* MgCd3Te4 (space group P-4m2): mTASK calculated E_gap 2.5 eV